Computed values

Compound	Space group	Functional	Result
YScNb2O8	I-4	DFT (PBEsol)	static dielectric constant 30.6
Ta2NbWRu2	Cmmm	HSE06 hybrid DFT	lowest optical phonon at the zone centre (negative if imaginary) 100.8 cm⁻¹
Ba2SrPbSe4	P2/m	DFT-LDA	volume 31.4 Å³ per atom
AgAuCuTaTe4	P222	r2SCAN meta-GGA	volume 30.1 Å³ per atom